Q: What does r²SCAN give for Ni2CuZn4 in No. 139?
A: The interband contribution to ε2 at 0.5 eV is 70, the interband contribution to ε2 at 0.75 eV is 54, the interband contribution to ε2 at 1 eV is 30, the interband contribution to ε2 at 1.25 eV is 19, the interband contribution to ε2 at 1.5 eV is 12 and the interband contribution to ε2 at 2 eV is 15.